First-principles data

At the r²SCAN+U level, Ba<sub>3</sub>CrNp<sub>2</sub>O<sub>9</sub> (Cm, no. 8) shows a largest spin magnetic moment in an atom-centered sphere of 2.54 Bohr magnetons.
According to DFT-r2SCAN, Sr3Ag2Au4 (C2/m) has a cell volume per atom of 25 Å^3/atom.